Computed values

HSE run on monoclinic InGaZnO₄ (space group P2/m), complex formed by substitutional tungsten on the indium site and gallium on the zinc site (W(In)–Ga(Zn)), cations ordered, In site, first shell of 6 O with mean distance 2.19 Å, m_tot = 1 μB at q = +3 and 2 μB at q = +2 (remark: the pair isn't bound at some charges; from an extrapolated curve; such barriers missed their lab check, and real ones can be far lower) finished: height of the crossing point above the initial-state minimum in the configuration coordinate diagram, electron capture at q = +3 = 0.02 eV, Marcus activation energy for electron capture by the defect in charge state +3 = 0.02 eV, classical hole-capture energy barrier from the crossing of the configuration-coordinate curves, initial charge +2 = 0.59 eV, Marcus-theory energy barrier to hole capture, initial charge +2 = 0.50 eV